Simulation summary

When C₁₆H₁₂AgClN₂O₄S [P1̄] is calculated with r²SCAN+rVV10, the hole eff. mass (18° from ab-plane normal) is 3.4 mₑ and the effective mass of holes at 15° to the a-axis is 12 mₑ. We ran DFT-r2SCAN on La₅Ni₂Cu₅ [C2/m] and found that its perceptual lightness L* is 80, its CIE a* is 0.00, its CIELAB b* (+ yellow, − blue) is 4 and its CIE 1976 a,b chroma is 4. When Zr₄Sn [Imma] is calculated with DFT-r2SCAN, the avg. Bader vol. (Zr) is 20.5 Å3 and the avg. Bader vol. (Sn) is 29.7 Å3. When Tl₂CaPtO₆ [P2₁/c] is calculated with DFT-r2SCAN, the average net Bader charge per Tl atom is 1.50 e, the average net Bader charge per Ca atom is 1.60 e, the average net Bader charge per Pt atom is 1.71 e and the average net Bader charge per O atom is -1.05 e. When Co₄SbAs₃ [Pm] is calculated with DFT-r2SCAN (remark: metallic, and in good metals electrons carry most of the heat), the Pugh ratio (K/G) is 1.66, the P-wave velocity VP is 5.01 km s⁻¹, the vt is 2.90 km s⁻¹, the average sound speed v_avg is 3.22 km s⁻¹, the Debye temperature TD is 394 K and the κ_min is 1.0 W/mK. We ran r²SCAN+rVV10 on Ni₂PdSe₆ [C2/m] and found that its perceptual lightness L* is 85, its CIE a* is -3, its CIELAB b* (+ yellow, − blue) is 2 and its CIE 1976 a,b chroma is 3. When Mg₂Au₄ZnGe [R3̄m] is calculated with DFT-r2SCAN, the ΔEf is -0.31 eV per atom. We ran r²SCAN+rVV10 on C₇H₁₀I₂N₂OSe [P1̄] and found that its m*h (7° off [11̄0]) is 2.8 mₑ, its m*h (17° off [110]) is 11 mₑ and its hole eff. mass (8° from ab-plane normal) is 35 mₑ.